Calculated properties

| Compound | Symmetry | Case | Method | Result |
|---|---|---|---|---|
| Ge5Si9 | R3m | +1.5% biaxial strain in the (10-10) plane | Tersoff (force field) | energy relative to the unstrained cell 5.335 meV/atom; mean in-plane stress, positive in tension 2.671 GPa |
| SnSi₅ | Imm2 | (001)-plane biaxial strain: -3%, cell clamped out of plane | PBEsol | energy relative to the unstrained cell 25.48 meV/atom; mean in-plane stress, positive in tension -6.403 GPa |
| Ti₂ZrN₃ | I4/mmm | biaxially strained by -1% in the (001) plane | PET-MAD-S 1.6 (machine-learned potential) | energy relative to the unstrained cell 3.988 meV/atom; mean in-plane stress, positive in tension -6.214 GPa |
| Al₅In₂As₇ | I4̄m2 | (110)-plane biaxial strain: +3%, cell clamped out of plane | PET-MAD-S 1.6 (machine-learned potential) | energy relative to the unstrained cell 18.64 meV/atom; mean in-plane stress, positive in tension 3.873 GPa |
| MoWSSe₃ | P3m1 | (0001)-plane biaxial strain: -2.25%, cell clamped out of plane | PET-MAD-S 1.6+D3(BJ) (machine-learned potential) | energy relative to the unstrained cell 15.34 meV/atom; mean in-plane stress, positive in tension -5.763 GPa |
| Al3GaAs4 | P-43m | -0.75% biaxial strain in the (111) plane | MACE-MPA-0 (machine-learned potential) | energy relative to the unstrained cell 1.339 meV/atom; mean in-plane stress, positive in tension -1.228 GPa |
| BeO | P42/mnm | +1% biaxial strain in the (001) plane | PBEsol+D3 | energy relative to the unstrained cell 1.549 meV/atom; mean in-plane stress, positive in tension 3.284 GPa |
| lonsdaleite (carbon) | P6₃/mmc | biaxially strained by -2% in the (0001) plane | LCBOP (force field) | energy relative to the unstrained cell 19.47 meV/atom; mean in-plane stress, positive in tension -29.41 GPa |
| PtK₂C₂ | P3̄m1 | shear strain of +1.8% between the [112̄0] and [11̄00] directions | SCAN | energy relative to the unstrained cell 0.222 meV/atom; shear stress 0.210 GPa |
| α-LiAlO2 | R-3m | -1.2% biaxial strain in the (0001) plane | rSCAN | energy relative to the unstrained cell 4.276 meV/atom; mean in-plane stress, positive in tension -6.790 GPa |
| ZnNa₂Si₂O₆ | Fdd2 | +0.75% axial strain in the [010] direction | PET-OMat-S+D3(BJ) (machine-learned potential) | energy relative to the unstrained cell 0.168 meV/atom; uniaxial stress, positive in tension 0.525 GPa |
| VAlC₂ | P3m1 | biaxially strained by -1% in the (0001) plane | PET-OMAD-S (machine-learned potential) | energy relative to the unstrained cell 3.098 meV/atom; mean in-plane stress, positive in tension -4.767 GPa |